Ir(CH$_{2}$CHCH$_{2}$)$_{3}$* → Ir(CH$_{2}$CHCH$_{2}$)$_{2}$(CH$_{2}$CHCH)* + H* on Ir(111) already carrying 7.4 × 10¹⁴ O adatoms/cm², cell cross-section 1.61 nm^2 by rev-vdW-DF2 (remark: this method missed its lab check on clean surfaces' barriers; the barrier may be too low, as DFT didn't follow the whole path; the clean surface was searched harder than the layer; it binds differently on the clean surface) => change in transition-state energy from the clean surface, with both energies relative to the gas 0.73 eV
surface reaction CH$_{3}$OH* → CH$_{2}$OH* + H* over Ru(10$\bar{1}$5) at a chd coverage of 1.2 per nm², 1.69 nm² cell, chd: 1,3-cyclohexadiene by optB88-vdW//rev-vdW-DF2 (remark: the same calculation in rev-vdW-DF2 missed its lab check on clean surfaces' barriers; the clean surface's cell may differ in width) => change in transition-state energy from the clean surface, with both energies relative to the gas 0.34 eV
Rh(acac)(CO)$_{2}$* → Rh(CO)$_{2}$* + acac* on Rh(211) with 7.3 CO nm⁻² preadsorbed, 1.78 nm² cell, acac: acetylacetonate by RPBE//rev-vdW-DF2 (remark: it binds differently on the clean surface) => change in transition-state energy from the clean surface, with both energies relative to the gas 3.07 eV
reaction Al(CH3)2Cl* → Al(CH3)Cl* + CH3* on Al-terminated RuAl(100) precovered with 2.5 Me-amd per nm², 1.61 nm² cell, Me-amd: N,N'-dimethylacetamidinate by r²SCAN+rVV10//rev-vdW-DF2 (remark: the same calculation in rev-vdW-DF2 missed its lab check on clean surfaces' barriers; the layer rearranges into a higher form than its reference, and a lower one may exist; the clean surface's cell may differ in width) => change in transition-state energy from the clean surface, with both energies relative to the gas 0.14 eV
elementary step MoF$_{6}$* → MoF$_{5}$* + F* on CO-covered Mo(110) with 10.7 preadsorbed CO per nm², cell cross-section 1.12 nm^2 by RPBE//rev-vdW-DF2 (remark: it binds differently on the clean surface; the clean surface's value is doubtful) => change in transition-state energy from the clean surface, with both energies relative to the gas 3.59 eV
SiHCl$_{3}$* dissociation to SiHCl$_{2}$* + Cl* on the Ru/Si termination of CsCl-type RuSi(110), Cl-precovered at 7.2 nm⁻², cell cross-section 0.97 nm^2 by optB88-vdW//rev-vdW-DF2 (remark: the same calculation in rev-vdW-DF2 missed its lab check on clean surfaces' barriers; the surface itself rearranges; the layer rearranges into a higher form than its reference, and a lower one may exist; DFT didn't follow the whole path; it binds differently on the clean surface; the clean surface's value is doubtful) => change in transition-state energy from the clean surface, with both energies relative to the gas 0.94 eV
reaction Co(acac)2* → Co(CH3C(O)CHC(CH2)O)(acac)* + H* on Co/Si-terminated CoSi(100) precovered with 5.1 CH3 per nm², 1.56 nm² cell, acac: acetylacetonate by optB88-vdW//rev-vdW-DF2 (remark: the same calculation in rev-vdW-DF2 missed its lab check on clean surfaces' barriers; it binds differently on the clean surface) => change in transition-state energy from the clean surface, with both energies relative to the gas 2.19 eV
the reaction SiHCl3* → SiHCl2* + Cl* on Si-terminated PtSi(011) (axes b < a < c) precovered with 3.8 CH3 per nm², 1.58 nm² cell by rev-vdW-DF2 (remark: this method missed its lab check on clean surfaces' barriers; the saddle is mainly another motion than the bond's breaking; the clean surface's value is doubtful; it binds differently on the clean surface) => change in transition-state energy from the clean surface, with both energies relative to the gas -0.06 eV
elementary step Si$_{2}$H$_{6}$(ads) → SiH$_{3}$SiH$_{2}$(ads) + H(ads) on NiSi(111) terminated by both Ni and Si, at a 1-dimethylamino-2-propoxide precoverage of 1.9 nm⁻², 1.54 nm² cell, dmap: 1-dimethylamino-2-propoxide by rev-vdW-DF2 (remark: this method missed its lab check on clean surfaces' barriers; the layer has a lower arrangement that the search missed; the surface itself rearranges; the clean surface's cell may differ in width; the clean surface's value is doubtful) => change in transition-state energy from the clean surface, with both energies relative to the gas 0.06 eV
the reaction Cu(hfac)(cod)* → Cu(cyclo[CCH2CH2CHCHCH2CH2CH])(hfac)* + H* on Al-terminated θ-CuAl2(001) precovered with 1.6 hfac per nm², 1.83 nm² cell, cod: 1,5-cyclooctadiene, hfac: hexafluoroacetylacetonate by r²SCAN+rVV10//rev-vdW-DF2 (remark: the same calculation in rev-vdW-DF2 missed its lab check on clean surfaces' barriers; the barrier may be far too high, as the path may not begin at the reactant's lowest pose; the surface itself rearranges; the layer rearranges into a higher form than its reference, and a lower one may exist; it binds differently on the clean surface) => change in transition-state energy from the clean surface, with both energies relative to the gas 0.49 eV